[MACE-MPA-0 (machine-learned potential)] SiO2 (space group P1), Ag substituting for Si (site 4 of 4), 1 in 8: substitution energy = 11.24 eV